First-principles data

crystal  case  theory  remark  isotropic 29Si hyperfine splitting constant of the atom bearing the most spin density, in the 0 charge state [MHz]
Si dangling bond back-bonded to three C atoms near the Al2O3/4H-SiC(0001) interface  interface 1 (Al2O3 on the silicon face, (0001), of 4H-SiC), 0.9 Å into the 4H-SiC  HSE06 hybrid DFT  one site in one model; this method missed its lab check  -514.4